monoclinic LiNbO3 (space group C2/m)
functional: PBE
remark: doubtful: it includes the strain energy of another functional's geometry
ΔE (vs. R-3c phase): 6.55 meV/atom

rhombohedral LaFeO3 (space group R-3c), initially R3c
functional: PBE
remark: doubtful: it includes the strain energy of another functional's geometry
ΔE (vs. R-3c phase): -0.22 meV/atom

rhombohedral LuAlO3 (space group R3c)
functional: PBE+D3(BJ)
ΔE (vs. R-3c phase): -0.59 meV/atom

beta-Ga2O3 (space group C2/m)
functional: PBE
remark: doubtful: it includes the strain energy of another functional's geometry
ΔE (vs. R-3c phase): -27.68 meV/atom

rhombohedral In2O3 (space group R-3)
functional: PBE
ΔE (vs. R-3c phase): 56.51 meV/atom

orthorhombic LaGaO3 (space group Imma)
functional: PBE
remark: doubtful: it includes the strain energy of another functional's geometry
ΔE (vs. R-3c phase): -0.67 meV/atom